formula & space group & system & functional & remark & result \\
\hline
H at an interstitial site in amorphous Ga-Zn oxide (Ga:Zn = 1:5 at. ratio) & - & mean over sites & HSE06 (relaxed in HSE06) & a learned potential made the glass; probably too shallow; leaves out levels buried in the valence band, so may be too shallow & filled Kohn-Sham level of H relative to the conduction band minimum (charge -1) -2.07 eV \\
clean Ru(0001) surface & - & surface Ru atom (bonded to 9 Ru, and to Br of the adsorbate; level with the adsorbate-free surface's top heavy atom; one of 4 alike) beside intact adsorbed HfBr4, coverage 0.99 per nm² & PBEsol ΔSCF on r²SCAN+rVV10 geometries & its lab check passed, but had no case like this & core-level Ru 3d5/2 binding energy (from the Fermi level, calibrated to one measured line) 279.65 eV; core-level Ru 3d5/2 binding-energy shift (relative to the substrate's own line) -0.35 eV \\
Rh (single atom) / free-standing pristine 1L GaSe & - & at its deepest site & r²SCAN+rVV10 & - & distance from the sheet's mid-plane 0.00 Å; Bader charge of Rh -0.57 e; Hirshfeld moment of Rh 0.42 μB; net spin moment 1 μB; shortest Rh-Ga distance 2.50 Å; shortest Rh-Se distance 2.64 Å \\
non-resonant production of the Nb⁺/Br⁻ ion pair by electron impact on gaseous NbBr & - & - & PBE0-D3(BJ)//ωB97X-D3(BJ) & not checked against measurements; an atom's spin-orbit lowering may be too small & thermochemical threshold energy at 0 K 7.47 eV \\
gas-phase reaction MoO2Br2 + SiCl(OSiH3)3 → MoO2BrCl + SiBr(OSiH3)3 & - & second reactant: a molecular model of a chloride; surface modeled: silica & CCSD(T)//ωB97X-D3(BJ) & not checked against measurements & reaction enthalpy at 298 K 13.1 kJ/mol \\
Br atom elimination from GeOBr$_2$ upon gas-phase electron capture to leave the GeOBr⁻ anion & - & - & ωB97M-V//ωB97X-D3(BJ) & not checked against measurements & thermochemical threshold energy at 0 K -0.97 eV \\
low quartz (SiO$_2$) & - & N-on-O substitution (N$_\text{O}$), in its lowest form at each charge & DFT (r2SCAN) & not checked against measurements & transition level above valence band (0/-1) 2.90 eV; pressure coefficient of the transition level's height above the valence band (0/-1) 9 meV/GPa; pressure coefficient of the transition level's depth below the conduction band (0/-1) 84 meV/GPa \\
4-layer stack of BN in Ab Ba Ac Ca stacking & - & sites lettered from the bottom, anions in capitals & rev-vdW-DF2 with spin-orbit coupling & not checked against measurements & mean electrostatic potential at layer 2's atoms minus layer 1's (from the bottom) 30.5 mV; mean electrostatic potential at layer 3's atoms minus layer 2's (from the bottom) 136.0 mV; mean electrostatic potential at layer 4's atoms minus layer 3's (from the bottom) -24.1 mV \\
organosilicate glass (SiCOH) with two methyl groups to three Si (modelled as Si27C18O45H54) & - & reaction Si-CH3 + NH3 → Si-NH2 + CH4 of one molecule with one Si-CH3 bond, at one 1.84 Å bond picked as typical, with the attacked Si bonded to 3 O and 1 C, and the leaving C to 3 H and 1 Si at angles of 109°, 110° and 113° to the bond & r²SCAN+rVV10 & this method missed its lab check on reaction energies; the glass is a bond-switching model & reaction energy (from the free gas and the empty glass, with the by-product removed to the gas, negative if favourable) -0.72 eV \\
polar orthorhombic (Pca21) ZrO$_2$ with Zn on 3.12% of the cation sites and compensating vacancies on 1.56% of the O sites & - & stress-free, one quasi-random Zr31ZnO63 cell, uniform polarization reversal with the polar and spacer layers swapping roles & DFT-PBEsol & the same calculation in r2SCAN+rVV10 missed its lab check; real films switch at far lower fields & intrinsic coercive field from the path's steepest slope (forward) 8.5 MV/cm; intrinsic coercive field from the path's steepest slope (backward) 6.3 MV/cm \\
a free-standing (110) film of 8 cation layers cut from monoclinic (P21/c) HfO2 & - & with 3 HF taken up on each face per 38 Å² cell & PBEsol on r²SCAN+rVV10 geometries & not checked against measurements; sensitive to the arrangement of H & magnitude of the difference between its faces' vacuum levels 0.00 eV \\
clean W(110) surface & - & surface W atom (bonded to 10 W, and to N of the adsorbate; 0.1 Å above the adsorbate-free surface's top heavy atom; one of 2 alike) beside intact adsorbed N2, coverage 0.88 per nm² & r²SCAN+rVV10 & - & shortest bond length W-W 2.70 Å; longest bond length W-W 3.19 Å; bond length W-N (to the adsorbate) 2.06 Å \\
monoclinic (P21/c) ZrO2 with Ce on 6.25% of the cation sites & - & clamped to the polar phase's (111) plane at +2% biaxial strain, in its own lowest orientation, one quasi-random Zr30Ce2O64 cell & DFT (LDA) & not checked against measurements & mean static permittivity (at fixed strain) 21.9; static permittivity normal to the film (at fixed strain, with its long axis at about 55° to the film's normal, its twofold axis at about 55° to the film's normal and the normal within its obtuse angle) 22.5; mean optical permittivity 5.63; lowest principal static permittivity (at fixed strain) 19.0; middle principal static permittivity (at fixed strain) 22.7; highest principal static permittivity (at fixed strain) 24.0 \\
amorphous form of InGaZnO$_4$ & - & In atom (bonded to 5 O and 1 H; to 6 O without the defect; 2.09 Å from the defect) at an O vacancy holding one H (charge +1; as H on metal; the missing O was bonded to 3 In and 1 Zn; nearest metals Zn at 1.8 Å, In at 2.2 Å, In at 2.3 Å, In at 2.5 Å and Zn at 3.0 Å) & DFT (r2SCAN) & such values missed their lab check, which had only other elements; a learned potential made the glass & quadrupole coupling C_Q of ¹¹⁵In -224 MHz; field-gradient asymmetry η 0.75 \\
amorphous In-Ga oxide (In:Ga = 1:5) & - & O atom (bonded to 1 In and 2 Ga; 3.17 Å from the defect) at interstitial H (charge -1; as a hydroxyl; nearest metals Ga at 2.6 Å, Ga at 2.6 Å, In at 2.8 Å, Ga at 3.1 Å and Ga at 3.1 Å) & HSE06 on r²SCAN geometries & such values missed their lab check; a learned potential made the glass; metals trap two of the electrons, and in HSE06 such forms are almost never as stable as charge +1 & quadrupole coupling C_Q of ¹⁷O 4.85 MHz \\
ZnSe & F$\bar{4}$3m, cubic & coherent (111) twin boundary, a rotation twin, under 2% tensile biaxial strain in the plane, repeated every 36 Å & DFT (r2SCAN) & not checked against measurements; a shift away from the gap comes only from the repetition & calculated band gap narrowing -0.013 eV; valence band edge relative to the perfect crystal's -0.005 eV; conduction band edge relative to the perfect crystal's 0.008 eV \\
2H-MoS$_2$:Nb (P63/mmc, 12.5% Mo-site substitution, [Nb] = 2.3×10²¹ cm⁻³) & - & bulk layered crystal, periodic array of neutral dopants, at the undoped r2SCAN+rVV10 lattice, no spin-orbit coupling & r²SCAN on r²SCAN+rVV10 geometries & not checked against measurements & energy of the conduction valley at K relative to the band edge (undoped host) 0.064 eV \\
As_2O≡Ga• centre near the interface of Al$_2$O$_3$ on Ga-terminated GaAs(001) & - & 0.5 Å into the GaAs from interface 2, the lower cation-terminated (001) face of GaAs against Al2O3, total charge 0, reaction: Ga• + H2O → Ga-OH + H & r²SCAN+rVV10 & one path at one site in one model; the released atom ends up bonded, not free; the products have a lower arrangement; not checked against measurements & reverse barrier 0.50 eV \\
cubic Sc2O3 & Ia-3 & F on O's site, charge +1 & DFT (r2SCAN) & - & Bader charge of O (one atom 4.0 Å from the defect's centre) -1.37 e; Bader charge of O (mean over 2 atoms 4.2 Å from the defect's centre) -1.37 e; Bader charge of O (one atom 4.3 Å from the defect's centre) -1.37 e \\
polar orthorhombic (Pca21) ZrO2 with Al on 12.5% of the cation sites and compensating vacancies on 3.12% of the O sites, with the dopants filling adjacent cation planes in turn, normal to the polar phase's b axis & - & stress-free, Zr28Al4O62 cell & r²SCAN+rVV10 & not checked against measurements; the polar phase is strongly distorted & Hill bulk modulus 195 GPa; Hill shear modulus 78 GPa \\
amorphous In-Ga-Zn-O (In:Ga:Zn = 5:1:3) & - & O atom (bonded to 3 In and 1 Zn; 2.50 Å from the defect) at an O vacancy holding two H (charge 0; as two H on metals; the missing O was bonded to 3 In and 1 Ga; nearest metals Ga at 1.9 Å, In at 2.3 Å, In at 2.3 Å, In at 2.4 Å and In at 3.5 Å) & LAK on r²SCAN geometries & such values missed their lab check; a learned potential made the glass & quadrupole coupling C_Q of ¹⁷O 3.80 MHz \\
Si(111) with every top Si atom bearing a single H & - & etch step Cl2(g) → Cl (on a further Si) + Cl (on a further Si), with the surface's Si-Si and Si-Si parted (the first reaction of Cl2 near the Ge-Si back bond of (*Si)GeCl3), 1.15 nm² cell & r²SCAN+rVV10 & - & zero-point correction to the activation barrier (from the adsorbed state) -0.01 eV; zero-point correction to the transition-state energy (relative to the separated reactants) 0.01 eV; zero-point correction to the adsorption energy before reaction 0.02 eV; zero-point correction to the reaction energy (from the separated reactants to the product) 0.03 eV \\
amorphous In-Ga-Zn-O (In:Ga:Zn = 2:1:1) & - & O atom (bonded to 2 In, 1 Ga and 1 Zn at 1.88 to 2.21 Å), defect-free, quenched sample 4 & r²SCAN with semicore states & such values missed their lab check; a learned potential made the glass & quadrupole coupling C_Q of ¹⁷O 3.11 MHz \\
reaction of Si(OH)$_3$-NH$_2$ (SiN cluster model) with liquid water to break the Si-N bond & - & 6 further explicit waters, in pure water, an alternative to the lowest path found, associative path & ωB97M-V/C-PCM//B3LYP-D4 & this method missed its lab check; ωB97M-V's Si-N barriers are far below those from measured etch rates & Gibbs energy barrier at 25 °C (largest rise from the reactants or any minimum reached first) 62.7 kJ/mol \\